{"compound": "Zr6Ga2CN", "space_group": "C2/m", "system": "1/1 superlattice", "method": "LDA", "N(E) within ~0.4 eV of E_F [states/eV per atom]": 0.661}
{"compound": "MgYAu2Zn2", "space_group": "P-3m1", "method": "vdW-DF-cx", "N(E) within ~0.4 eV of E_F [states/eV per atom]": 0.465}